| Crystal | System | Functional | Highest occupied energy level in the top half of the slab with respect to vacuum [eV] | LUMO energy of the top half of the slab with respect to the vacuum level [eV] |
|---|---|---|---|---|
| hydroxylated monoclinic HfO<sub>2</sub>(-111), with 2.3 terminal OH and 2.3 bridging OH per nm², after replacing 4.6 OH per nm² by Br | 1.31 nm² surface cell | r2SCAN+rVV10 | -7.14 | -3.24 |